r²SCAN+rVV10 run on Ta2W6NbMo (Amm2) finished: E_form = -0.07 eV per atom
r²SCAN run on Sr2Mg2ZnCu3Si4 (No. 8) finished: E_form = -0.30 eV per atom
r²SCAN run on YNbNi2Sn2 (No. 160) finished: E_form = -0.57 eV per atom
HSE run on TaIrP (No. 62) (remark: doubtful: it includes the strain energy of another functional's geometry) finished: E_form = -0.82 eV per atom
r²SCAN run on Ru6Al5Ge (No. 65) finished: E_form = -0.68 eV per atom
rev-vdW-DF2 run on Li2TeCl6 (No. 162), P-31m chemical order, 33% hetero-pairs finished: E_form = -0.97 eV per atom
HSE run on CsNa2TaTeSe3 (Cm) finished: E_form = -1.09 eV per atom
r²SCAN+D3(BJ) run on HfTiVSe6 (P3m1) finished: E_form = -1.20 eV per atom
r²SCAN run on Cu2CoSe3 (No. 59) finished: E_form = -0.11 eV per atom
r²SCAN run on Ti2CoAl3 (P63/mmc) finished: E_form = -0.48 eV per atom
r²SCAN run on MnAuZn6 (No. 123), ferromagnetic (remark: doubtful: it includes the strain energy of another functional's geometry) finished: E_form = -0.10 eV per atom
rev-vdW-DF2 run on PbSnSe2 (Amm2) finished: E_form = -0.50 eV per atom
GGA-PBEsol run on Ti2Ir2Zn (No. 127) finished: E_form = -0.59 eV per atom
r²SCAN run on Ni3As2Te2 (No. 12) finished: E_form = -0.22 eV per atom
SCAN run on LaCu2Ga2 (P4/nmm) (remark: doubtful: it includes the strain energy of another functional's geometry) finished: E_form = -0.53 eV per atom
r²SCAN run on InAl4NAs4 (No. 44) finished: E_form = -0.60 eV per atom
MACE-MPA-0 (machine-learned potential) run on Mg2LaTaO6 (No. 12) finished: E_form = -3.01 eV per atom
r²SCAN+D3(BJ) run on CH7N7O4 (No. 7) finished: E_form = -0.20 eV per atom
GGA-PBEsol run on CdHg3ZnTe5 (R3m) finished: E_form = -0.23 eV per atom
r²SCAN run on Ba2CuCl6 (No. 139) finished: E_form = -2.14 eV per atom
GGA-PBEsol run on Cs3Rb2AuSbAs (R3m) finished: E_form = -0.44 eV per atom
WC run on Ti4PbSiN2 (No. 10) finished: E_form = -1.20 eV per atom
DFT-LDA run on Ag3SbO4 (No. 218) (remark: doubtful: it includes the strain energy of another functional's geometry) finished: E_form = -0.62 eV per atom
PET-OMAD-S (machine-learned potential) run on TaW5Mo4 (No. 123) finished: E_form = -0.03 eV per atom